Computed values

According to rev-vdW-DF2//r2SCAN+rVV10, AlMe3 adsorbed on α-cristobalite SiO2(101) with 4.9 single silanols per nm² (non-dissociative adsorption, θ = 0.61 nm⁻²) (remark: the same calculation in r2SCAN+rVV10 missed its lab check) has an adsorption energy relative to ½ Al2Me6 of -0.52 eV.